First-principles data

| formula | symmetry | case | functional | calculated band gap [eV] |
|---|---|---|---|---|
| Ag5CuSn2 | P21/m | -1.2% uniaxial strain along [001] | DFT (PBE) | 0.00 |